Relaxed structures from a DFT study of B substituting for Si at the coincidence interface of Si-terminated NiSi2(111) with O-terminated α-quartz SiO2(0001)

They can include metastable forms and reference structures, such as a clean host or a free molecule. Learned potentials proposed many of the starting structures, and made any amorphous part.

A periodic cell (BNi37O48Si93), relaxed in r2SCAN with the first 33 atoms held:
179
Lattice="9.52 3.2978 0 -7.616 6.5957 0 -0.1953 -0.3357 27.5296" pbc="T T T"
Si -4.753 6.442 22.61
Si -0.022 7.899 22.603
Si -1.244 3.285 22.786
Si 3.394 4.51 22.949
O 3.27 1.289 23.214
O 0.032 6.485 23.381
O -1.68 4.636 23.582
O -0.311 2.35 23.738
O 7.643 2.522 23.679
O -5.038 5.407 23.823
O 2.839 5.8 23.769
O 3.867 3.497 24.172
Si -0.934 5.776 24.534
Si 3.783 1.877 24.675
Si 0.15 2.378 25.323
Si 2.154 5.787 25.291
Si 0.15 8.963 25.319
Si -5.512 5.615 25.396
Si 5.957 5.669 25.535
Ni -1.815 7.686 25.906
Ni 2.075 1.288 26.141
Ni 4.016 4.518 26.146
Ni 0.282 4.607 26.116
Ni 2.062 7.893 26.2
Ni -1.741 1.216 26.251
Ni -3.65 4.499 26.314
Si 5.871 3.309 26.742
Si 0.188 0.184 26.756
Si 2.116 3.443 26.841
Si -1.652 3.479 26.819
Si -3.659 6.703 26.821
Si 3.953 6.721 26.774
Si 0.157 6.785 26.802
Si -1.548 8.143 0.724
Si 4.193 4.832 0.846
Si 0.422 4.898 0.849
Si -1.512 1.598 0.927
Si 2.298 1.604 0.861
Si 2.289 8.197 0.896
Si -3.375 4.916 0.964
Ni 6.099 3.745 1.634
Ni 4.211 7.053 1.639
Ni 0.396 0.507 1.701
Ni -1.471 3.793 1.723
Ni 2.302 3.791 1.728
Ni -3.42 7.105 1.709
Ni 0.371 7.103 1.673
Si 4.201 2.687 2.431
Si -5.324 5.977 2.405
Si -1.504 6.005 2.431
Si 2.283 6 2.402
Si 6.119 5.967 2.397
Si 0.389 9.291 2.404
Si 0.412 2.691 2.454
Si 0.386 0.508 4.012
Si -1.493 3.811 4.02
Si 2.306 3.792 4.017
Si 6.091 3.798 3.954
Si -3.413 7.089 3.999
Si 0.397 7.112 3.976
Si 4.197 7.088 3.969
Ni 2.294 6.01 4.747
Ni 6.1 6.003 4.736
Ni 0.373 9.315 4.736
Ni 0.402 2.703 4.796
Ni 4.21 2.683 4.765
Ni -5.323 5.977 4.751
Ni -1.491 6.014 4.767
Si -1.537 1.622 5.532
Si 2.305 1.564 5.541
Si -3.404 4.903 5.523
Si 4.198 4.898 5.487
Si 2.28 8.205 5.508
Si 0.422 4.919 5.553
Si -1.503 8.202 5.55
Si 4.199 2.638 7.088
Si 0.397 2.706 7.114
Si 7.965 2.745 7.072
Si -1.444 6.039 7.1
Si -5.319 5.87 7.183
Si 2.403 6.071 7.164
Si 5.992 6.076 7.159
Ni 4.194 4.77 7.737
Ni -1.551 1.643 7.816
Ni 2.292 1.556 7.829
Ni 0.445 4.921 7.849
Ni -3.29 4.981 7.796
Ni 2.178 8.264 7.769
Ni -1.497 8.212 7.884
Si 0.361 0.508 8.574
Si -1.489 3.822 8.577
Si 2.316 3.779 8.589
Si 6.087 3.823 8.608
Si -3.397 7.107 8.631
Si 0.411 7.12 8.653
Ni 4.195 7.1 8.65
Si 4.165 5.081 10.047
Si -3.498 4.829 10.145
Si 2.457 8.165 10.12
Si -1.524 1.573 10.159
Si 2.348 1.613 10.184
Si 0.391 4.966 10.211
Si -1.474 8.26 10.287
Ni 0.439 0.515 10.815
Ni -1.515 3.776 10.815
Ni 2.295 3.874 10.845
Ni 6.01 3.896 10.867
Ni -3.363 7.076 10.894
Ni 0.473 7.201 10.922
Ni 4.244 7.119 11.171
Si 0.433 2.704 11.591
Si 4.153 2.699 11.589
Si -5.303 6.039 11.636
Si 7.988 2.838 11.708
Si -1.419 6.008 11.652
Si 2.266 6.053 11.721
Si -3.376 2.723 11.808
Ni 4.078 5.046 12.637
Si -1.356 3.042 13.13
Si 8.092 3.995 13.801
Si 3.728 3.152 13.875
Si -0.942 5.256 13.869
B 3.946 6.42 14.172
O -0.154 -0.064 14.511
O 2.225 3.017 14.534
O 2.956 7.353 14.46
O 0.531 5.108 14.596
O 4.627 2.062 14.71
O -1.817 6.229 14.809
O 6.85 4.182 14.885
O 5.091 6.425 14.935
Si 2.234 8.524 15.361
Si 1.339 3.998 15.48
Si -2.588 7.385 15.629
Si 6.047 5.346 15.712
O 0.884 7.965 16.056
O -3.878 6.648 16.232
O 0.283 3.061 16.295
O -2.37 2.983 16.441
O 2.367 4.78 16.468
O -6.308 5.749 16.522
O 5.048 4.544 16.696
O -1.64 7.913 16.818
Si -1.006 3.2 17.287
Si -4.955 6.131 17.299
Si -0.123 8.151 17.31
Si 3.629 4.591 17.48
O -0.912 4.687 17.904
O 7.559 3.019 17.995
O -4.464 4.811 18.113
O 3.469 3.179 18.226
O 2.376 0.737 18.335
O 0.27 7.027 18.398
O -1.011 2.116 18.477
O 3.666 5.842 18.486
Si -0.324 5.678 19.046
Si 2.969 1.976 19.178
Si 7.915 4.075 19.169
Si 4.301 7.151 19.189
O 3.089 7.988 19.829
O 0.907 4.997 19.854
O 4.251 1.497 20.039
O -1.579 6.061 19.975
O -0.442 0.187 20.093
O 1.735 2.5 20.07
O 6.609 4.402 20.089
O -4.164 3.386 20.318
Si 1.116 3.75 20.875
Si -2.456 7.054 20.886
Si 2.318 8.959 20.852
Si 5.891 5.406 21.157
O -0.367 3.488 21.446
O -3.466 6.069 21.698
O -6.111 6.459 21.74
O 1.287 8.026 21.677
O -1.423 7.947 21.774
O 4.627 4.742 21.933
O 2.133 4.014 22.091
O -2.596 2.549 22.31

A periodic cell (BNi37O48Si93), relaxed in r2SCAN with the first 33 atoms held:
179
Lattice="9.52 3.2978 0 -7.616 6.5957 0 -0.1953 -0.3357 27.5296" pbc="T T T"
Si -4.753 6.442 22.61
Si -0.022 7.899 22.603
Si -1.244 3.285 22.786
Si 3.394 4.51 22.949
O 3.27 1.289 23.214
O 0.032 6.485 23.381
O -1.68 4.636 23.582
O -0.311 2.35 23.738
O 7.643 2.522 23.679
O -5.038 5.407 23.823
O 2.839 5.8 23.769
O 3.867 3.497 24.172
Si -0.934 5.776 24.534
Si 3.783 1.877 24.675
Si 0.15 2.378 25.323
Si 2.154 5.787 25.291
Si 0.15 8.963 25.319
Si -5.512 5.615 25.396
Si 5.957 5.669 25.535
Ni -1.815 7.686 25.906
Ni 2.075 1.288 26.141
Ni 4.016 4.518 26.146
Ni 0.282 4.607 26.116
Ni 2.062 7.893 26.2
Ni -1.741 1.216 26.251
Ni -3.65 4.499 26.314
Si 5.871 3.309 26.742
Si 0.188 0.184 26.756
Si 2.116 3.443 26.841
Si -1.652 3.479 26.819
Si -3.659 6.703 26.821
Si 3.953 6.721 26.774
Si 0.157 6.785 26.802
Si -1.55 8.126 0.723
Si 4.194 4.813 0.846
Si 0.421 4.879 0.848
Si -1.513 1.574 0.927
Si 2.294 1.584 0.86
Si 2.287 8.177 0.894
Si -3.375 4.896 0.964
Ni 6.1 3.72 1.637
Ni 4.211 7.032 1.638
Ni 0.393 0.482 1.704
Ni -1.471 3.77 1.72
Ni 2.302 3.768 1.729
Ni -3.423 7.085 1.714
Ni 0.367 7.079 1.674
Si 4.2 2.664 2.438
Si 6.119 5.941 2.394
Si -5.327 5.953 2.407
Si -1.509 5.98 2.433
Si 2.282 5.977 2.398
Si 0.389 9.263 2.41
Si 0.411 2.664 2.453
Si 0.382 0.464 4.013
Si -1.498 3.769 4.016
Si 2.302 3.753 4.017
Si 6.091 3.755 3.958
Si 4.194 7.049 3.966
Si -3.421 7.057 4.004
Si 0.387 7.069 3.977
Ni 2.287 5.971 4.739
Ni 6.1 5.957 4.729
Ni 0.371 9.264 4.748
Ni 0.399 2.657 4.795
Ni 4.206 2.653 4.78
Ni -5.328 5.935 4.755
Ni -1.507 5.968 4.769
Si 2.302 1.52 5.543
Si -1.54 1.572 5.527
Si -3.417 4.851 5.525
Si 0.414 4.876 5.541
Si 4.192 4.87 5.49
Si 2.282 8.156 5.52
Si -1.511 8.154 5.555
Si 0.393 2.643 7.111
Si 4.192 2.604 7.104
Si -1.47 5.977 7.1
Si 6.011 6.009 7.148
Si 0.353 9.266 7.086
Si -5.327 5.822 7.186
Si 2.376 6.009 7.154
Ni 4.189 4.763 7.742
Ni 2.288 1.502 7.833
Ni -1.551 1.571 7.807
Ni -3.321 4.901 7.801
Ni 0.43 4.864 7.827
Ni 2.193 8.186 7.789
Ni -1.512 8.146 7.887
Si -1.495 3.755 8.55
Si 0.356 0.442 8.566
Si 2.309 3.723 8.569
Si 6.075 3.762 8.597
Si -3.408 7.036 8.62
Si 0.402 7.056 8.648
Ni 4.19 7.056 8.844
Si 4.167 5.057 10.054
Si -1.497 1.46 10.15
Si 2.337 1.48 10.21
Si -3.535 4.734 10.177
Si 0.382 4.875 10.179
Si 2.478 8.082 10.19
Si -1.516 8.161 10.295
Ni 0.483 0.383 10.81
Ni -1.503 3.679 10.78
Ni 2.291 3.784 10.807
Ni 6.003 3.807 10.849
Ni -3.442 6.918 10.882
Ni 0.454 7.119 10.92
B -5.34 5.922 11.168
Ni 4.253 7.2 11.439
Si 4.121 2.543 11.59
Si 0.441 2.593 11.579
Si -1.446 5.919 11.627
Si 7.992 2.771 11.738
Si 2.221 5.942 11.697
Si 6.17 5.937 11.749
Ni 4.076 4.818 12.44
Si -1.367 3.026 13.082
Si 4.071 6.735 13.66
Si 8.062 4.039 13.793
Si 3.742 3.086 13.866
Si -0.959 5.227 13.854
O 2.898 7.576 14.45
O 0.53 5.076 14.546
O -0.16 0.128 14.579
O 2.267 3.023 14.586
O 4.662 2.028 14.71
O -1.812 6.188 14.828
O 5.283 6.581 14.766
O 6.822 4.24 14.869
Si 2.173 8.684 15.394
Si 1.327 4.001 15.481
Si -2.599 7.344 15.635
Si 6.052 5.451 15.655
O 0.808 8.086 16.024
O -3.92 6.621 16.189
O 0.267 3.061 16.282
O -2.377 3.013 16.482
O 2.287 4.825 16.498
O 4.953 4.694 16.561
O -6.379 5.823 16.6
O -1.685 7.87 16.852
Si -0.998 3.205 17.302
Si -4.975 6.159 17.308
Si -0.167 8.177 17.311
Si 3.599 4.65 17.445
O -0.878 4.683 17.932
O 7.484 3.032 18.021
O -4.484 4.828 18.103
O 3.525 3.215 18.171
O 2.431 0.781 18.338
O 0.294 7.042 18.361
O -0.998 2.107 18.477
O 3.655 5.861 18.498
Si -0.321 5.718 19.047
Si 2.999 2.045 19.156
Si 7.896 4.087 19.178
Si 4.29 7.174 19.191
O 3.081 8.015 19.826
O 0.891 5.077 19.913
O -1.604 6.131 19.925
O 1.74 2.588 20.003
O -0.465 0.189 20.102
O 4.249 1.579 20.069
O 6.596 4.435 20.092
O -4.177 3.415 20.326
Si 1.112 3.787 20.876
Si -2.468 7.097 20.877
Si 2.31 8.972 20.859
Si 5.879 5.432 21.161
O -0.367 3.484 21.442
O -3.473 6.092 21.675
O -6.119 6.47 21.748
O 1.289 8.026 21.68
O -1.424 7.956 21.781
O 4.62 4.756 21.931
O 2.132 4.003 22.099
O -2.604 2.562 22.315

A slab (BNi37O48Si93), relaxed in r2SCAN with the first 33 atoms held:
179
Lattice="9.52 3.2978 0 -7.616 6.5957 0 0 0 39.83" pbc="T T F"
Si -4.753 6.442 14.971
Si -0.022 7.899 14.964
Si -1.244 3.285 15.147
Si 3.394 4.51 15.31
O 3.27 1.289 15.575
O 0.032 6.485 15.743
O -1.68 4.636 15.944
O 0.027 9.118 16.041
O -0.311 2.35 16.1
O 2.839 5.8 16.13
O -5.038 5.407 16.185
O 3.867 3.497 16.533
Si -0.934 5.776 16.896
Si 3.783 1.877 17.036
Si 0.15 2.378 17.685
Si 2.154 5.787 17.652
Si 0.15 8.963 17.681
Si -5.512 5.615 17.757
Si 5.957 5.669 17.897
Ni -1.815 7.686 18.267
Ni 2.075 1.288 18.502
Ni 4.016 4.518 18.508
Ni 0.282 4.607 18.478
Ni 7.779 4.514 18.612
Ni 2.062 7.893 18.561
Ni -3.65 4.499 18.675
Si 0.188 0.184 19.118
Si 5.871 3.309 19.104
Si 3.953 6.721 19.136
Si 2.116 3.443 19.202
Si -1.652 3.479 19.181
Si -3.659 6.703 19.183
Si 0.157 6.785 19.164
O 6.503 5.011 6.499
O -1.653 6.471 6.52
O 3.001 8.059 6.522
O 1.879 3.207 6.594
O 7.272 3.975 7.471
O 2.554 2.159 7.621
O 3.386 6.951 7.63
O -1.048 5.501 7.659
Si 6.284 5.105 8.097
Si -2.12 6.66 8.058
Si 2.557 8.284 8.061
Si 1.562 3.322 8.176
O -3.593 6.281 8.53
O 1.03 8.225 8.508
O 0.142 2.892 8.772
O 4.916 4.626 8.768
O -2.544 2.994 8.952
O -6.206 6.034 9.012
O -1.568 7.865 8.976
O 2.236 4.483 9.078
Si -0.122 8.197 9.631
Si -1.128 3.177 9.728
Si -4.747 6.306 9.652
Si 3.678 4.712 9.793
O -0.961 4.666 10.328
O 2.784 1.158 10.36
O 7.367 3.022 10.396
O 3.721 6.163 10.498
O -4.412 5.136 10.728
O 0.255 7.023 10.682
O -1.154 2.116 10.949
O 3.827 3.551 10.915
Si -0.328 5.701 11.402
Si 3.157 2.21 11.524
Si 4.388 7.221 11.522
Si 7.901 4.003 11.572
O 0.898 5.057 12.248
O 1.781 2.586 12.301
O 9.197 3.356 12.265
O -1.569 6.125 12.334
O 3.181 7.827 12.384
O 4.252 1.545 12.492
O 5.461 6.505 12.495
O 6.711 4.219 12.659
Si 1.13 3.763 13.207
Si 2.358 8.918 13.215
Si -2.46 7.066 13.276
Si 5.923 5.344 13.523
O -0.341 3.455 13.807
O 1.262 8.058 14.028
O -3.473 6.052 14.056
O -6.125 6.486 14.111
O -1.446 7.941 14.193
O 4.627 4.77 14.309
O 2.151 3.992 14.434
O -2.619 2.597 14.682
Si -1.744 7.788 20.62
Si 0.227 4.539 20.744
Si 4.003 4.473 20.738
Si 2.102 1.248 20.752
Si 7.814 4.535 20.819
Si 2.096 7.835 20.787
Si -3.568 4.552 20.857
Ni 5.907 3.387 21.528
Ni 4.019 6.69 21.522
Ni 0.2 0.144 21.583
Ni -1.669 3.433 21.609
Ni 2.109 3.433 21.618
Ni -3.623 6.743 21.594
Ni 0.177 6.744 21.561
Si 0.216 2.328 22.326
Si 4.007 2.325 22.309
Si -5.522 5.61 22.285
Si -1.702 5.646 22.305
Si 2.09 5.64 22.285
Si 5.924 5.606 22.285
Si 0.196 8.93 22.293
Si 0.193 0.134 23.894
Si -1.69 3.439 23.907
Si 2.118 3.421 23.908
Si 5.9 3.423 23.852
Si -3.615 6.709 23.884
Si 0.206 6.741 23.869
Si 4.01 6.707 23.854
Ni 4.021 2.301 24.642
Ni -5.523 5.585 24.622
Ni -1.692 5.645 24.632
Ni 2.109 5.642 24.627
Ni 5.91 5.626 24.626
Ni 0.184 8.943 24.627
Ni 0.207 2.333 24.661
Si 2.105 1.18 25.39
Si -3.6 4.529 25.401
Si 4.006 4.519 25.374
Si 7.797 4.547 25.419
Si 0.223 4.55 25.409
Si -1.69 7.827 25.437
Si 2.084 7.825 25.415
Si 4.006 2.239 26.971
Si 0.196 2.328 26.983
Si -1.64 5.658 26.968
Si 0.161 8.968 26.971
Si -5.521 5.464 27.055
Si 2.217 5.69 27.053
Si 5.799 5.688 27.058
Ni 4.002 4.372 27.627
Ni 2.081 1.14 27.656
Ni -3.48 4.6 27.667
Ni 0.251 4.562 27.687
Ni 7.792 4.569 27.704
Ni 1.971 7.88 27.689
Ni -1.675 7.824 27.766
Si 2.086 3.358 28.406
Si 0.181 0.117 28.512
Si 5.907 3.441 28.501
Si -1.657 3.46 28.484
Si -3.604 6.74 28.513
Ni 4 6.709 28.53
Si 0.21 6.722 28.59
Si 3.9 4.579 29.94
Si 2.092 1.166 30.024
Si -3.764 4.469 29.973
Si 2.244 7.727 30.024
Si 7.862 4.466 30.056
Si 0.168 4.572 30.06
Si -1.691 7.848 30.166
Ni 1.959 3.348 30.606
Ni -1.678 3.42 30.749
Ni 5.849 3.476 30.757
Ni -7.359 6.634 30.791
Ni -3.622 6.72 30.781
Ni 0.241 6.739 30.887
Ni 3.957 6.592 31.033
Si 3.891 2.382 31.571
Si -1.718 5.661 31.57
Si 6.043 5.71 31.559
Si 0.208 8.954 31.645
Si 2.051 5.432 31.734
Si -5.462 5.573 31.68
Si 0.244 2.148 31.848
Ni 4.422 4.588 32.57
B -1.589 2.329 32.73
Si 2.169 3.396 33.041
Si 6.69 3.932 33.121
Si -2.412 4.063 33.149
Si 4.667 6.968 33.273

A slab (BNi37O48Si93), relaxed in r2SCAN with the first 33 atoms held:
179
Lattice="9.52 3.2978 0 -7.616 6.5957 0 0 0 39.83" pbc="T T F"
Si -4.753 6.442 14.971
Si -0.022 7.899 14.964
Si -1.244 3.285 15.147
Si 3.394 4.51 15.31
O 3.27 1.289 15.575
O 0.032 6.485 15.743
O -1.68 4.636 15.944
O 0.027 9.118 16.041
O -0.311 2.35 16.1
O 2.839 5.8 16.13
O -5.038 5.407 16.185
O 3.867 3.497 16.533
Si -0.934 5.776 16.896
Si 3.783 1.877 17.036
Si 0.15 2.378 17.685
Si 2.154 5.787 17.652
Si 0.15 8.963 17.681
Si -5.512 5.615 17.757
Si 5.957 5.669 17.897
Ni -1.815 7.686 18.267
Ni 2.075 1.288 18.502
Ni 4.016 4.518 18.508
Ni 0.282 4.607 18.478
Ni 7.779 4.514 18.612
Ni 2.062 7.893 18.561
Ni -3.65 4.499 18.675
Si 0.188 0.184 19.118
Si 5.871 3.309 19.104
Si 3.953 6.721 19.136
Si 2.116 3.443 19.202
Si -1.652 3.479 19.181
Si -3.659 6.703 19.183
Si 0.157 6.785 19.164
O 6.501 5.007 6.495
O -1.653 6.474 6.517
O 2.999 8.051 6.519
O 1.885 3.204 6.592
O 7.271 3.974 7.47
O 2.555 2.158 7.623
O 3.387 6.95 7.632
O -1.045 5.506 7.656
Si 6.283 5.105 8.093
Si -2.117 6.664 8.056
Si 2.558 8.284 8.057
Si 1.563 3.324 8.172
O -3.589 6.285 8.531
O 1.033 8.228 8.509
O 0.141 2.898 8.766
O 4.917 4.628 8.768
O -2.544 2.996 8.945
O -6.204 6.038 9.004
O -1.566 7.87 8.972
O 2.236 4.485 9.073
Si -4.747 6.306 9.648
Si -0.12 8.197 9.63
Si -1.129 3.179 9.722
Si 3.677 4.712 9.791
O -0.966 4.667 10.326
O 2.781 1.155 10.362
O 7.369 3.019 10.4
O 3.72 6.16 10.5
O -4.413 5.134 10.721
O 0.254 7.02 10.677
O -1.153 2.116 10.941
O 3.825 3.548 10.909
Si -0.33 5.701 11.399
Si 3.157 2.209 11.523
Si 4.381 7.225 11.52
Si 7.896 4.009 11.571
O 0.894 5.054 12.245
O 1.783 2.586 12.302
O 9.188 3.37 12.28
O -1.57 6.127 12.331
O 3.168 7.84 12.367
O 4.254 1.547 12.49
O 5.448 6.516 12.505
O 6.7 4.231 12.649
Si 1.129 3.763 13.206
Si 2.354 8.923 13.215
Si -2.459 7.067 13.274
Si 5.919 5.351 13.523
O -0.339 3.455 13.809
O 1.263 8.058 14.03
O -3.473 6.054 14.056
O -6.123 6.483 14.111
O -1.444 7.94 14.191
O 4.629 4.771 14.313
O 2.153 3.996 14.431
O -2.618 2.599 14.679
Si -1.746 7.788 20.621
Si 0.228 4.54 20.742
Si 4.003 4.476 20.738
Si 2.105 1.249 20.753
Si 7.815 4.535 20.819
Si 2.095 7.837 20.787
Si -3.571 4.552 20.857
Ni 5.908 3.386 21.527
Ni 4.014 6.693 21.527
Ni 0.202 0.147 21.584
Ni -1.667 3.433 21.602
Ni 2.11 3.437 21.615
Ni -3.622 6.74 21.603
Ni 0.175 6.744 21.557
Si 0.217 2.331 22.325
Si 4.005 2.326 22.306
Si -5.524 5.612 22.296
Si -1.7 5.643 22.307
Si 2.086 5.642 22.288
Si 5.925 5.609 22.274
Si 0.199 8.929 22.288
Si 5.9 3.423 23.847
Si 0.196 0.141 23.897
Si -1.687 3.441 23.899
Si 2.115 3.431 23.905
Si -3.614 6.708 23.893
Si 0.203 6.744 23.865
Si 4.005 6.715 23.857
Ni 4.016 2.305 24.637
Ni -5.527 5.591 24.646
Ni -1.686 5.639 24.636
Ni 2.098 5.65 24.634
Ni 5.912 5.63 24.608
Ni 0.189 8.944 24.619
Ni 0.211 2.343 24.662
Si 4.005 4.53 25.349
Si 2.102 1.19 25.401
Si -3.598 4.527 25.399
Si 7.8 4.55 25.403
Si 0.225 4.55 25.438
Si -1.69 7.826 25.418
Si 2.08 7.829 25.435
Si 0.194 2.337 26.986
Si 3.996 2.251 26.96
Si -1.638 5.647 26.971
Si 5.814 5.69 27.033
Si 0.166 8.96 26.959
Si -5.53 5.471 27.077
Si 2.197 5.69 27.061
Ni 4.005 4.397 27.589
Ni 2.07 1.165 27.675
Ni 0.245 4.546 27.738
Ni -3.484 4.59 27.664
Ni 7.794 4.566 27.68
Ni -1.682 7.825 27.729
Ni 1.961 7.873 27.725
Si 2.115 3.386 28.444
Si 0.163 0.128 28.506
Si -1.672 3.442 28.507
Si 5.903 3.439 28.461
Si -3.607 6.737 28.478
Si 0.18 6.713 28.614
Ni 4.003 6.713 28.588
Si 3.956 4.688 29.858
Si 2.087 1.206 30.024
Si -3.752 4.455 29.981
Si 7.834 4.464 30.028
Si 0.167 4.545 30.136
Si 2.196 7.716 30.075
Si -1.715 7.832 30.116
Ni 2.1 3.428 30.674
Ni 5.864 3.466 30.689
Ni -3.641 6.708 30.733
Ni -1.706 3.349 30.779
Ni -7.392 6.67 30.786
Ni 0.146 6.718 30.919
Ni 3.941 6.646 31.108
Si 3.929 2.217 31.558
Si -5.504 5.648 31.619
Si 5.954 5.683 31.644
Si 0.158 8.963 31.627
Si 0.299 2.228 31.722
Si -1.851 5.561 31.656
Si 1.962 5.533 31.824
Ni 4.108 4.35 32.185
B -2.604 4.035 32.778
Si 2.049 3.494 33.131
Si 6.361 3.713 33.127
Si -1.598 2.399 33.178
Si 4.848 7.314 33.255

A slab (BNi37O48Si93), relaxed in r2SCAN with the first 33 atoms held:
179
Lattice="9.52 3.2978 0 -7.616 6.5957 0 0 0 39.83" pbc="T T F"
Si -4.753 6.442 14.971
Si -0.022 7.899 14.964
Si -1.244 3.285 15.147
Si 3.394 4.51 15.31
O 3.27 1.289 15.575
O 0.032 6.485 15.743
O -1.68 4.636 15.944
O 0.027 9.118 16.041
O -0.311 2.35 16.1
O 2.839 5.8 16.13
O -5.038 5.407 16.185
O 3.867 3.497 16.533
Si -0.934 5.776 16.896
Si 3.783 1.877 17.036
Si 0.15 2.378 17.685
Si 2.154 5.787 17.652
Si 0.15 8.963 17.681
Si -5.512 5.615 17.757
Si 5.957 5.669 17.897
Ni -1.815 7.686 18.267
Ni 2.075 1.288 18.502
Ni 4.016 4.518 18.508
Ni 0.282 4.607 18.478
Ni 7.779 4.514 18.612
Ni 2.062 7.893 18.561
Ni -3.65 4.499 18.675
Si 0.188 0.184 19.118
Si 5.871 3.309 19.104
Si 3.953 6.721 19.136
Si 2.116 3.443 19.202
Si -1.652 3.479 19.181
Si -3.659 6.703 19.183
Si 0.157 6.785 19.164
O 6.505 5.01 6.499
O -1.652 6.472 6.52
O 3.002 8.056 6.522
O 1.883 3.204 6.596
O 7.272 3.975 7.473
O 2.556 2.159 7.625
O 3.386 6.95 7.632
O -1.046 5.503 7.659
Si 6.285 5.106 8.097
Si -2.118 6.661 8.058
Si 2.557 8.284 8.06
Si 1.562 3.322 8.177
O -3.591 6.283 8.531
O 1.031 8.227 8.508
O 0.142 2.893 8.771
O 4.916 4.628 8.767
O -2.544 2.995 8.952
O -6.205 6.034 9.011
O -1.567 7.867 8.977
O 2.235 4.484 9.078
Si -0.121 8.198 9.631
Si -1.128 3.178 9.728
Si -4.746 6.305 9.651
Si 3.678 4.712 9.793
O -0.96 4.668 10.328
O 2.783 1.155 10.363
O 7.368 3.022 10.397
O 3.72 6.161 10.501
O -4.41 5.133 10.725
O 0.257 7.024 10.681
O -1.154 2.118 10.949
O 3.828 3.549 10.912
Si -0.328 5.704 11.401
Si 3.156 2.211 11.524
Si 4.386 7.222 11.522
Si 7.899 4.006 11.572
O 1.78 2.59 12.298
O 9.194 3.362 12.271
O 0.895 5.061 12.251
O -1.571 6.13 12.33
O 3.178 7.833 12.378
O 4.249 1.548 12.496
O 5.457 6.51 12.499
O 6.706 4.222 12.656
Si 1.129 3.765 13.207
Si 2.357 8.921 13.215
Si -2.461 7.068 13.276
Si 5.922 5.346 13.523
O -0.341 3.456 13.807
O 1.263 8.058 14.028
O -3.473 6.052 14.056
O -6.125 6.486 14.112
O -1.446 7.941 14.193
O 4.627 4.77 14.31
O 2.151 3.992 14.434
O -2.619 2.597 14.681
Si -1.745 7.788 20.619
Si 0.23 4.541 20.741
Si 4.002 4.474 20.738
Si 2.102 1.246 20.754
Si 7.816 4.532 20.819
Si 2.094 7.835 20.787
Si -3.567 4.549 20.856
Ni 5.907 3.385 21.527
Ni 4.015 6.691 21.522
Ni 0.198 0.143 21.594
Ni -1.662 3.431 21.602
Ni 2.109 3.433 21.617
Ni -3.619 6.74 21.594
Ni 0.175 6.747 21.565
Si 0.218 2.328 22.335
Si 4.006 2.322 22.308
Si -5.519 5.611 22.288
Si -1.7 5.642 22.308
Si 2.087 5.639 22.286
Si 5.927 5.608 22.274
Si 0.193 8.931 22.303
Si 5.896 3.423 23.848
Si 4.004 6.71 23.848
Si 0.192 0.133 23.906
Si -1.68 3.434 23.898
Si 2.114 3.425 23.906
Si -3.609 6.708 23.883
Si 0.196 6.746 23.872
Ni 4.015 2.3 24.642
Ni -5.515 5.59 24.628
Ni -1.69 5.631 24.639
Ni 2.092 5.647 24.633
Ni 5.912 5.632 24.605
Ni 0.173 8.947 24.649
Ni 0.215 2.331 24.68
Si 4.004 4.529 25.339
Si 2.11 1.176 25.413
Si -3.598 4.524 25.401
Si 0.223 4.543 25.436
Si 7.793 4.558 25.424
Si -1.703 7.813 25.434
Si 2.087 7.833 25.41
Si 4.006 2.243 26.966
Si 0.212 2.325 26.998
Si -5.506 5.476 27.046
Si -1.637 5.638 26.97
Si 2.203 5.698 27.049
Si 5.815 5.689 27.017
Si 0.157 8.968 26.985
Ni 4.008 4.4 27.576
Ni 2.097 1.14 27.697
Ni 0.248 4.543 27.741
Ni -3.476 4.585 27.676
Ni 7.789 4.592 27.718
Ni 1.993 7.899 27.683
Ni -1.692 7.797 27.763
Si 2.131 3.378 28.417
Si 5.889 3.434 28.446
Si 0.164 0.141 28.503
Si -1.655 3.456 28.553
Si -3.609 6.704 28.555
Si 0.226 6.729 28.561
Ni 4.011 6.719 28.59
Si 3.967 4.735 29.851
Si 2.125 1.175 30.04
Si -3.742 4.375 29.953
Si 7.786 4.505 30.042
Si 2.26 7.752 30.012
Si 0.241 4.54 30.106
Si -1.713 7.799 30.129
Ni 2.144 3.409 30.629
Ni 5.848 3.418 30.673
Ni 0.168 0.169 30.779
Ni 0.301 6.769 30.846
Ni -1.678 3.405 30.873
Ni -3.624 6.561 30.864
Ni 3.998 6.726 31.148
Si 3.897 2.155 31.625
Si 5.922 5.613 31.642
Si -1.525 5.722 31.579
Si 0.153 8.983 31.609
Si 0.307 2.301 31.727
Si 2.038 5.511 31.817
Si -5.806 5.754 31.763
Ni 4.072 4.317 32.106
B -4.209 4.749 32.087
Si 2.048 3.425 33.101
Si 6.254 3.628 33.139
Si -2.527 4.385 33.11
Si -1.669 2.24 33.164
